Calculated properties

PBEsol gives Ti3C2 [No. 71] a formation energy per atom of -0.80 eV/atom. r2SCAN predicts that zinc-blende ZnS [F-43m] has a formation energy per atom of -0.98 eV/atom. When ZnS (F-43m) is measured, the formation enthalpy is -203 kJ/mol (β). r2SCAN gives K2Nb2WO9 [P3m1] a formation energy per atom of -2.63 eV/atom. r2SCAN gives KICl4 [P4/mcc] a formation energy per atom of -0.94 eV/atom. Measurements on KICl4 (monoclinic, H0_10, P21/c) find a formation enthalpy of -570 kJ/mol (298 K). r2SCAN gives AlPtNb2 [No. 216] a formation energy per atom of -0.33 eV/atom. PBEsol predicts that Y2CaPo3 [No. 164] has a formation energy per atom of -1.13 eV/atom. PBEsol predicts that Al2Be4Li2B3 [No. 139] has a formation energy per atom of 0.04 eV/atom. r2SCAN gives Au3Ra2Ge5 [No. 72] a formation energy per atom of -0.42 eV/atom. r2SCAN predicts that NbNa3O4 [No. 160] has a formation energy per atom of -2.30 eV/atom. r2SCAN+rVV10 predicts that TlLi2Sb [No. 225] has a formation energy per atom of -0.46 eV/atom. r2SCAN gives NbScS4 [No. 3] a formation energy per atom of -1.49 eV/atom. r2SCAN+rVV10 gives ordered Ba0.5Ca0.5Be2As2 [No. 164] a formation energy per atom of -0.72 eV/atom. HSE06 gives Sr3GeO [Pnma] a formation energy per atom of -1.46 eV/atom. r2SCAN+rVV10 predicts that SnBr2 [No. 52] has a formation energy per atom of -0.75 eV/atom. Measurements on SnBr2 (Pnma) find a formation enthalpy of -266.1 kJ/mol, or -0.9193 eV/atom (298 K). r2SCAN+rVV10 gives Cd2Ru(CN)6 [P-31m] a formation energy per atom of 0.12 eV/atom. r2SCAN+rVV10 gives Pb2V2O7 [P-1] a formation energy per atom of -2.20 eV/atom. In the lab, Pb2V2O7 (P21/c) shows a formation enthalpy of -2133 kJ/mol (298 K). r2SCAN predicts that ordered LaOBr0.5Cl0.5 [No. 99] has a formation energy per atom of -3.40 eV/atom. r2SCAN gives RuMg2Lu2 [No. 139] a formation energy per atom of -0.31 eV/atom. r2SCAN+rVV10 predicts that Cs2TeO4 [No. 62] has a formation energy per atom of -1.58 eV/atom. r2SCAN predicts that NiLuSi3 [No. 65] has a formation energy per atom of -0.67 eV/atom. r2SCAN+rVV10 gives NaCl-type TbAs a formation energy per atom of -1.84 eV/atom. In experiments on it, the formation enthalpy is -75 kcal/mol (NaCl structure). PBEsol gives CuBiO2 [No. 13] a formation energy per atom of -0.84 eV/atom. r2SCAN+rVV10 gives SnIn3Sc3Se7 [No. 146] a formation energy per atom of -1.16 eV/atom. r2SCAN predicts that Mn2BiLaO6 [No. 146] has a formation energy per atom of -2.34 eV/atom. r2SCAN+rVV10 predicts that Tl-1212 Cu2YBa2TlO7 has a formation energy per atom of -2.13 eV/atom. r2SCAN predicts that VBe2N3 [No. 36] has a formation energy per atom of -1.09 eV/atom. r2SCAN+rVV10 predicts that PrYCl6 [P-6] has a formation energy per atom of -2.73 eV/atom. r2SCAN predicts that SiSe2 [No. 146] has a formation energy per atom of -0.49 eV/atom. When SiSe2 (phase not stated) is measured, the formation enthalpy is -177.6 kJ/mol (single crystal, 298.15 K, fluorine combustion calorimetry). r2SCAN+D4 gives PtI2 [C2/m] a formation energy per atom of -0.14 eV/atom. Measurements on PtI2 (phase not stated) find a formation enthalpy of -17 kJ/mol, or -0.0587 eV/atom (298.15 K). r2SCAN+rVV10 predicts that Li4B3C [P-3m1] has a formation energy per atom of -0.19 eV/atom. r2SCAN+rVV10 predicts that KPdH4 [P4/mmm] has a formation energy per atom of -0.20 eV/atom. r2SCAN+rVV10 gives ZrCl [P4/nmm] a formation energy per atom of -0.96 eV/atom. When ZrCl (R-3m) is measured, the formation enthalpy is -63 kcal/mol (single crystal, 298.15 K).